At the PBEsol0 level, SnGeSb4Te8 (Cm) (-1% uniaxial strain along [001]) (remark: doubtful: the step to a band edge, which was taken from another method's bands, may not hold here) shows a calculated bandgap of 0.98 eV.

At the SevenNet-0 (machine-learned potential) level, ordered PtGe0.125Si0.875 (Pm) (ε_biax = -3% in the (100) plane) shows an E(ε) − E(0) of 10.54 meV atom⁻¹ and a mean in-plane stress σ_∥ (positive = tensile) of -3.661 GPa.

According to SevenNet-l3i5 (machine-learned potential), CuMgP (Pnma) (ε_biax = -1% in the (100) plane) has a lowest zone-centre optic mode frequency (negative when imaginary) of 74.67 cm^-1.

At the revTPSS level, Mn3Ge (Pm-3m) (remark: doubtful: it includes the strain energy of another functional's geometry) shows a total-energy difference E − E_P63/mmc of 11.31 meV atom⁻¹.

According to DFT-PBE, SnGeSi6O16 (C2) has a hole effective mass m_h* harmonically averaged over directions of 3.362 m_0.

At the Tersoff (force field) level, wurtzite SiC ([11-20] axis strained uniaxially by -1.5%) shows an E(ε) − E(0) of 3.320 meV atom⁻¹ and a σ (uniaxial, tension positive) of -6.844 GPa.

According to DFT-PBEsol, TiZrMg2O6 (I4/m) has a formation energy from the elements of -2.84 eV atom⁻¹.

According to DFT-PBE, CoVZrSi2 (I-4m2) has a calculated bandgap of 0.00 eV.